Computed values

1. Ni$_{2}$O$_{5}$Tl$_{2}$ (P4/mmm): r2SCAN+U DOS at the Fermi level 0.29 per eV per atom
2. Au$_{8}$GeSb$_{2}$ (C2/m): DFT (r2SCAN) Sb 5s orbital occupancy per atom 1.9, barycentre of the filled part of the Sb 5s band referenced to the Fermi energy -9.28 eV, Sb 5p orbital occupancy per atom 3.3, barycentre of the filled part of the Sb 5p band referenced to the Fermi energy -3.77 eV
3. I$_{4}$K$_{2}$RbTl (P2/m): r2SCAN+rVV10 shifted to the HSE06 gap principal refractive index at 589 nm (axis close to the bc-plane normal) 1.92, n (E ∥ b, λ = 589 nm) 1.93, principal index of refraction at λ = 589 nm with vibration direction 7° from c 1.93
4. F$_{3}$O$_{3}$V$_{2}$ (P1): r2SCAN+U avg. Bader vol. (V) 6.7 Å3, avg. Bader vol. (O) 14.5 Å3, avg. Bader vol. (F) 13.5 Å3